- ScUO4 in P4/mmm, tetragonal: HSE theoretical minimum direct band gap 2.22 eV
- CsCl-type iron rhodium: GGA-PBE calculated density 9.85 g/cm^3, signed distance to the hull of all other phases (positive above) -25 meV/atom, atomization energy per atom 5.39 eV per atom, DOS at the Fermi level 0.35 per eV per atom
- Pt5Sn in Cmmm, orthorhombic: GGA-PBE calculated density 18.51 g/cm^3, signed distance to the hull of all other phases (positive above) 31 meV/atom, atomization energy per atom 5.36 eV per atom, DOS at the Fermi level 0.92 per eV per atom
- Mn4Rh in I4/m, tetragonal: r²SCAN average volume per atom 14.1 Å³ per atom
- U6Be2Al in P6/mmm, hexagonal: r²SCAN magnetic moment 0.00 μB per atom
- BaFeSiO4 in Pm, monoclinic: r2SCAN+U theoretical band gap Eg 2.66 eV
- ZrCuAl in R-3m, rhombohedral: r²SCAN calculated density 6.15 g/cm^3, atomization energy per atom 4.79 eV per atom, DOS at the Fermi level 0.53 per eV per atom
- Bi2CuGeO6 in C2/c, monoclinic: r²SCAN magnetic moment 0.00 μB per atom